* amorphous Al₂O₃ with 7.2 OH groups/nm², surface O atom (bonded to 3 Al; accepting an H bond from O; 2.9 Å below the adsorbate-free surface's top heavy atom) beside intact adsorbed SiH2I2, coverage 0.90 per nm²: r2SCAN ΔSCF on r2SCAN+rVV10 geometries (remark: its lab check passed, but had no case like this; one small patch, and a learned potential made the glass; the surface is metastable, as it has a lower form; partly dissociated, with a bond stretched by over 18%; a bond of the surface opens) O 1s binding energy (referenced to the vacuum level of the adsorbate-free surface, calibrated to one measured line) 536.08 eV, XPS chemical shift of O 1s from the substrate component 0.04 eV, O 1s CLS in the initial-state approximation, relative to the substrate peak 0.00 eV, final-state contribution to the O 1s core-level shift relative to the substrate peak 0.04 eV
* bare a-InGaZnO₄ surface, O atom (bonded to Mo, and to Ga of the surface) of intact adsorbed MoO2Cl2, coverage 0.86 per nm²: HSE06 ΔSCF on r2SCAN+rVV10 geometries (remark: its lab check passed, but had no case like this; one small patch, and a learned potential made the glass; partly dissociated, with a bond stretched by over 18%; at best metastable, as a reacted form is lower; less sure, as electrons probably drifted into a level that the hole pulls down) O 1s binding energy (referenced to the vacuum level of the adsorbate-free surface, calibrated to one measured line) 537.30 eV, XPS chemical shift of O 1s from the substrate component 1.25 eV
* hydroxylated α-cristobalite SiO₂(101) (single silanols, 4.9 OH/nm²), O atom (in C9H23Al2O2; bonded to C and 2 Al; one of 2 alike) of the adsorbed product of the step O-SiMe3* + [AlMe2(OiPr)]2 → O-Al2Me3(OiPr)2* + SiMe4 (earlier: SiMe3(NMe2) binds at O-H and loses NMe2 as HNMe2), coverage 0.61 per nm²: PBEsol ΔSCF on r2SCAN+rVV10 geometries (remark: its lab check passed, but had no case like this; the product may have lower forms) O 1s binding energy (referenced to the vacuum level of the adsorbate-free surface, calibrated to one measured line) 537.96 eV, XPS chemical shift of O 1s from the substrate component 0.02 eV
* surface-hydroxylated m-HfO₂(1̄11) (2.3 OH_t and 2.3 OH_br per nm²), O atom (in C9H21HfO3; bonded to C and Hf) of the adsorbed product of the step O-H* + Hf(OiPr)4 → O-Hf(OiPr)3* + iPrOH, coverage 0.76 per nm²: HSE06 ΔSCF on r2SCAN+rVV10 geometries (remark: its lab check passed, but had no case like this; the product may have lower forms) O 1s binding energy (referenced to the vacuum level of the adsorbate-free surface, calibrated to one measured line) 536.33 eV, XPS chemical shift of O 1s from the substrate component 1.13 eV
* Si(100)-(2×1):H,OH with one of each on every dimer and all OH along the same edge of the row, O atom (in C5H2F6O2; bonded to H and C; accepting an H bond from O, donating an H bond to O) of reacted hexafluoroacetylacetone (enol) (inserted into a surface Si-Si bond), coverage 0.85 per nm²: HSE06 ΔSCF on r2SCAN+rVV10 geometries (remark: its lab check passed, but had no case like this; other products may be lower) O 1s binding energy (referenced to the vacuum level of the adsorbate-free surface, calibrated to one measured line) 538.26 eV
* bare, unpassivated NiSi(010) (space group No. 62, Pnma setting, b shortest), O atom (bonded to C, and to Si of the surface; O-C 1.30 Å, O-surface Si 1.81 Å) of intact adsorbed W(CO)6, coverage 0.89 per nm²: PBEsol ΔSCF on r2SCAN+rVV10 geometries (remark: its lab check passed, but had no case like this; the thin slab distorts; the surface is metastable, as it has a lower form; a bond of the surface opens) O 1s XPS peak position on a Fermi-referenced binding-energy scale calibrated with one measured line 531.93 eV
* (2×2)-O/Ru(0001) (0.25 ML, hcp hollow), O atom (bonded to Ru) of intact adsorbed RuO4, coverage 0.99 per nm²: RPBE ΔSCF on r2SCAN+rVV10 geometries (remark: its lab check passed, but had no case like this; partly dissociated, with a bond stretched by over 18%; at best metastable, as a reacted form is lower) O 1s XPS peak position on a Fermi-referenced binding-energy scale calibrated with one measured line 529.74 eV
* m-HfO₂(010) with TiN(001) top and bottom electrodes and 3.7 additional O atoms per nm², O atom (bonded to 1 Ti at 2.08 Å and 3 Hf at 2.19 to 2.25 Å; 2.8 Å from the defect's centre; 2.1 Å into the monoclinic HfO2(010) from the electrode's outer plane) at an O vacancy (2.0 Å into the monoclinic HfO2(010) from the electrode's outer plane) in a stack: LAK ΔSCF on r2SCAN geometries (remark: atoms' shifts narrowly missed their lab check; one small model of the interface; includes a wider rearrangement of the stack; atoms move off their sites; the defect has rebonded away from its first site; the oxide's binding energies are probably too high) Fermi-level-referenced O 1s binding energy (calibrated with one measured line) 530.74 eV
* bare (110) face of RuAl, O atom (bonded to C) of intact adsorbed CO, coverage 1.00 per nm²: PBEsol ΔSCF on r2SCAN+rVV10 geometries (remark: its lab check passed, but had no case like this) O 1s XPS peak position on a Fermi-referenced binding-energy scale calibrated with one measured line 531.82 eV
* bare Ir(111) slab, O atom (bonded to C, and to Ir of the surface) of intact adsorbed CF3COOH, coverage 0.98 per nm²: RPBE ΔSCF on r2SCAN+rVV10 geometries (remark: its lab check passed, but had no case like this) O 1s XPS peak position on a Fermi-referenced binding-energy scale calibrated with one measured line 530.32 eV
* amorphous Al2O3 between TiN(001) electrodes with 5.2 more O per nm², O atom (bonded to 2 Al at 1.83 to 1.89 Å and 1 La at 2.39 Å; bonded to the added La; 4.2 Å into the amorphous Al2O3 from the electrode's outer plane) at La on Al's site (3.6 Å into the amorphous Al2O3 from the electrode's outer plane) in a stack: r2SCAN ΔSCF (remark: atoms' shifts narrowly missed their lab check; one small model of the interface; the stack has a lower, rebuilt form; includes a wider rearrangement of the stack; atoms move off their sites; the oxide's binding energies are probably too high) Fermi-level-referenced O 1s binding energy (calibrated with one measured line) 529.84 eV
* bare CoSi2(111), ending in a Si-Co-Si trilayer, O atom (in C4CoO4; bonded to C, and to Si of the surface) of reacted Co2(CO)8 (split into 2 × C4CoO4 (on Co and Si)), coverage 0.91 per nm²: r2SCAN ΔSCF on r2SCAN+rVV10 geometries (remark: its lab check passed, but had no case like this; other products may be lower) O 1s XPS peak position on a Fermi-referenced binding-energy scale calibrated with one measured line 532.21 eV
* bare Cu(111) slab, O atom (bonded to H and C, and to Cu of the surface) of intact adsorbed EtOH, coverage 1.14 per nm²: RPBE ΔSCF on r2SCAN+rVV10 geometries O 1s XPS peak position on a Fermi-referenced binding-energy scale calibrated with one measured line 533.06 eV
* orthorhombic Hf₀.₅Zr₀.₅O₂ sandwiched between two TiN(111) electrodes with 5.6 extra O/nm², O atom (bonded to 2 Hf at 2.11 to 2.27 Å and 2 Zr at 2.19 to 2.23 Å; 2.6 Å from the defect's centre; 4.1 Å into the orthorhombic Hf0.5Zr0.5O2 from the electrode's outer plane that the polarization points away from) at interstitial H (2.2 Å into the orthorhombic Hf0.5Zr0.5O2 from the electrode's outer plane that the polarization points away from) in a stack: r2SCAN ΔSCF (remark: atoms' shifts narrowly missed their lab check; one small model of the interface; the oxide has a head-to-head domain wall; the oxide's binding energies are probably too high) Fermi-level-referenced O 1s binding energy (calibrated with one measured line) 531.54 eV
* amorphous HfO2 between Pt(111) electrodes, mean line of the regular O atoms 3 to 5.5 Å from the metal in the amorphous HfO2 in a stack: LAK ΔSCF on r2SCAN geometries (remark: one small model of the interface; the stack has a lower, rebuilt form; the oxide's binding energies are probably too high) Fermi-level-referenced O 1s binding energy (calibrated with one measured line) 529.60 eV
* Mo(110), with half a layer of O in threefold hollows (2×1), O atom (in CO; bonded to C) of reacted tricarbonyl(1,3-cyclohexadiene)ruthenium (split into C8H8O2Ru (on Mo and O) and CO (on Mo)), coverage 0.89 per nm²: RPBE ΔSCF on r2SCAN+rVV10 geometries (remark: its lab check passed, but had no case like this; other products may be lower) O 1s XPS peak position on a Fermi-referenced binding-energy scale calibrated with one measured line 531.25 eV